Task: estimate the LAK result for N on O's site in a stack of monoclinic HfO2(010) between TiN(001) electrodes (4.3 Å from the electrode's outer plane at interface 1, in the monoclinic HfO2, at a site bonded to 3 Hf, 9.4×10¹³ per cm²) (remark: one site in one model; includes another atom's leaving its site; includes a wider rearrangement of the stack; not checked against measurements).
Answer: formation energy with the electron reservoir at the electrode Fermi level and N2 and O2 molecules as the atomic reservoirs 1.84 eV